Calculated properties

We ran r²SCAN on an O_N center in w-AlN (μ_tot(q = 0) = 1 μB, μ_tot(q = -1) = 0 μB) (remark: one charge is never the lowest (negative U); one vibration describes it poorly; from an extrapolated curve; such values missed their lab check) and found that its Huang–Rhys factor on the q = -1 potential energy surface, starting from the q = 0 structure is 30.
When interstitial Cl diffusion in NbC [No. 225] (in its equilibrium configuration Cl kicks out a host C atom and occupies its site) is calculated with RPBE on rescaled r2SCAN geometries (remark: not checked against measurements; the small cell strains the interstitial, raising its energy; the small cell strains the saddle, raising its energy; a lower path may have been missed; reaching this path from the most stable site may cost more), the activation barrier for 3D migration neglecting zero-point vibrational energy is 3.96 eV and the 3D diffusion barrier with r2SCAN zero-point correction is 3.96 eV.
When the aqueous cleavage of the Si-O bond of Si(OH)3-OH by H3PO4 (4 further explicit waters, etchant at 1 mol/L, associative path) is calculated with ωB97M-V/SMD//B3LYP-D4 (remark: this method missed its lab check), the electronic energy change on forming the reactant complex from the isolated reactants is -51.5 kJ/mol, the electronic energy of transition state 1 (silicon–oxygen bond formation) referenced to the infinitely separated reactants is -2.9 kJ/mol, the electronic energy of the first intermediate (adduct) relative to the separated reactants is -10.4 kJ/mol, the relative electronic energy of TS2 (H transfer, separated reactants as zero) is 5.3 kJ/mol, the electronic energy of the addition intermediate Int2 relative to the separated-reactant asymptote is -19.9 kJ/mol and the ΔE_elec of the adduct intermediate Int3 vs. separated reactants is -21.5 kJ/mol.
We ran harmonic transition-state theory on rev-vdW-DF2 on the elementary step N2H4* → NH2NH* + H* on PF3-covered Rh(111) with 3.0 preadsorbed PF3 per nm² (supercell area of 1.01 nm²) (remark: this method missed its lab check on clean surfaces' barriers; any barrier to entering the layer is left out) and found that its log10(reaction probability per collision from the gas) at 300 °C, site blocking by the layer ignored is 0.0.
We ran r2SCAN+rVV10 on the band of the Si-O stretch of OH bonded to Hf and Si (one mode per cell) at the reacting site before the step O-HfCl3* + H2S → O-HfCl2(SH)* + HCl (earlier: HfCl4 binds at O-H and loses Cl as HCl) on α-cristobalite SiO2(101) with 4.9 single silanols per nm² (1.6 nm² cell) (remark: not checked against measurements; less sure, as it couples to atoms that were held) and found that its out-of-plane IR intensity per cell is 49 km/mol.
When an Ir_i center in wurtzite GaN [No. 186] (charge 0, spin 1/2, about Cs symmetry, nucleus: Ir with 3 N at 1.99 to 2.44 Å and 5 Ga at 2.21 to 2.58 Å, part of the defect and with the most spin) is calculated with DD-PBE0 on HSE06 geometries (remark: transition-metal guests' couplings missed their lab check; the orbital term is left out, and may be large; the isotropic part lacks core polarization), the anisotropic ¹⁹³Ir hyperfine constant b (A∥ = a + 2b) is -17.1 MHz.
We ran r2SCAN with semicore states on a Zn atom (bonded to 4 O at 1.86 to 2.48 Å) in amorphous In-Zn-O with In:Zn = 1:3 (quenched sample no. 7, free of defects) (remark: such values missed their lab check; a learned potential made the glass) and found that its ⁶⁷Zn quadrupolar coupling constant C_Q is 40.9 MHz.
When an O atom (neighbours Zn at 2.10 Å (which has 4 O), In at 2.13 Å (5 O), In at 2.15 Å (6 O), In at 2.21 Å (6 O)) in amorphous In-Zn oxide (In:Zn = 2:1) (defect-free, quenched sample 2, 1 eV broadening, energy scale calibrated to ZnO's measured peak) is calculated with r2SCAN with a full core hole (remark: not checked against measurements; a learned potential made the glass), the O K-edge XAS peak cross-section (1st of 3 peaks) is 0.96 Mb, the O K-edge absorption cross section at the 2nd of 3 peaks is 0.65 Mb and the O K-edge XANES peak cross-section (peak 3 of 3) is 0.74 Mb.
When Cu on Zn's site next to N on O's site in wurtzite ZnO [P63mc] (charge -1, C3v symmetry, local vibrational mode: the highest of 2, 2-fold degenerate) is calculated with HSE06 at r2SCAN's lattice (remark: its lab check passed, but had no case like this; may lie within the host's longitudinal optical band), the ν_harm is 632 cm-1.
We ran HSE06 on r2SCAN+rVV10 geometries on a Pca2_1 ZrO2 (010) slab in vacuum (6 cation layers) (P ∥ c, 1 HF(ads) per face, 27 Å² cell) (remark: not checked against measurements; the bare film is only metastable; sensitive to the arrangement of H) and found that its ionisation energy minus that of the adsorbate-free film (taken from the bulk valence band edge, mean of both sides) is 0.61 eV.
When Cu on Al's site in α-Al2O3 [R-3c] (net spin 1 μB at charge -1 and 0 μB at charge -2) is calculated with r²SCAN (remark: this method missed its lab check), the (−/2−) defect level above the top of the valence band is 4.30 eV and the (−/2−) defect level below the bottom of the conduction band is 2.85 eV.
When Mg-doped wurtzite ZnS with Mg on 41.7% of cation sites (zero stress, single Zn28Mg20S48 SQS, lowest-energy unconstrained switching path found, 48 f.u. reversed) is calculated with LDA (remark: not checked against measurements), the ferroelectric switching barrier is 71.4 meV per formula unit.